{"formula": "orthorhombic Co2 Si2 V1 W1", "sg": "Pmc2₁, no. 26", "case": "Ni_Co center (12-fold site), x_Ni = 12.5%", "xc": "GGA-PBEsol", "unit-cell parameter a [Å]": 3.535, "length of lattice vector b [Å]": 6.821, "cell length c [Å]": 5.970, "average distance from the dopant site to its 12 nearest neighbors [Å]": 2.572, "relative variation of the volume per atom [%]": 0.200}
{"formula": "orthorhombic Au2 P2 Pb1", "sg": "Cmcm, no. 63", "case": "Bi_Pb center, site fraction 1/6", "xc": "GGA-PBEsol", "unit-cell parameter a [Å]": 3.239, "length of lattice vector b [Å]": 11.37, "cell length c [Å]": 11.21, "average distance from the dopant site to its 9 nearest neighbors [Å]": 3.175, "relative variation of the volume per atom [%]": 0.130}